Computed values

Y4SbPTe2 (P2/m) by r²SCAN+rVV10 -> D(EF) 0.40 per eV per atom
V6Fe7 (R-3m) by DFT-r2SCAN -> D(EF) 0.86 per eV per atom
AsTeSe4 (C2/m) by r²SCAN+rVV10 -> D(EF) 0.45 per eV per atom
intermetallic Zr2AlSn (P21/m) by DFT-r2SCAN -> D(EF) 0.46 per eV per atom
palladium silicide (Pd5Si3) (C2/c) by DFT-r2SCAN -> D(EF) 0.26 per eV per atom
intermetallic Ca3Rh2 (R-3) by DFT-r2SCAN -> D(EF) 0.51 per eV per atom
intermetallic HfNb (P21/m) by DFT-r2SCAN -> D(EF) 1.30 per eV per atom
Au3Ge2Sb2 (C2/m) by DFT-r2SCAN -> D(EF) 0.33 per eV per atom
intermetallic Sr3Pd4Sn4 (C2/m) by DFT-r2SCAN -> D(EF) 0.46 per eV per atom
intermetallic Hf3TaMn3Fe5 (P3m1) by DFT-r2SCAN -> D(EF) 0.50 per eV per atom
NiIrCuSn (F-43m) by DFT-r2SCAN -> D(EF) 0.56 per eV per atom
BaYAu2Ge2 (P-3m1) by DFT-r2SCAN -> D(EF) 0.61 per eV per atom
scandium magnesium telluride (Sc6MgTe2) (P-62m) by DFT-r2SCAN -> D(EF) 0.82 per eV per atom
Y2NiPt (Amm2) by DFT-r2SCAN -> D(EF) 0.73 per eV per atom
intermetallic Sr2Pd2Al (Fdd2) by DFT-r2SCAN -> D(EF) 0.54 per eV per atom
intermetallic Ag4Zn5Al2 (P2/m) by DFT-r2SCAN -> D(EF) 0.22 per eV per atom
intermetallic Ca4MgRu (C2/c) by DFT-r2SCAN -> D(EF) 0.69 per eV per atom
intermetallic Sc3IrAu2 (P4/mmm) by DFT-r2SCAN -> D(EF) 0.60 per eV per atom
intermetallic CaAgZn4 (F-43m) by DFT-r2SCAN -> D(EF) 0.43 per eV per atom
YbCmSe3 (Cmcm) by r²SCAN+rVV10 -> D(EF) 0.62 per eV per atom
intermetallic Cr7Mn (R-3m) by DFT-r2SCAN -> D(EF) 0.31 per eV per atom
intermetallic Pd3AgAu4 (C2/m) by DFT-r2SCAN -> D(EF) 0.33 per eV per atom
FeNiSn4 (P4/mcc) by DFT-r2SCAN -> D(EF) 0.31 per eV per atom
τ1-Fe3Al3Si2 by DFT-r2SCAN -> D(EF) 0.33 per eV per atom
TaS4I (C2/c) by r²SCAN+rVV10 -> D(EF) 0.079 per eV per atom
LaMgAl (P63/mmc) by DFT-r2SCAN -> D(EF) 0.27 per eV per atom
intermetallic Ca2AgGa7 (P-4m2) by DFT-r2SCAN -> D(EF) 0.23 per eV per atom
LaGeBi (Cmcm) by r²SCAN+rVV10 -> D(EF) 0.29 per eV per atom
ruthenium rhodium gallium germanide (RuRhGaGe) (F-43m) by DFT-r2SCAN -> D(EF) 0.25 per eV per atom
niobium palladium telluride (Nb2PdTe5) (C2/m) by r²SCAN+rVV10 -> D(EF) 0.34 per eV per atom
CrFe14Ga (Cmmm) by DFT-r2SCAN -> D(EF) 0.56 per eV per atom
Ag5RhBr12 (C2/m) by r²SCAN+rVV10 -> D(EF) 0.71 per eV per atom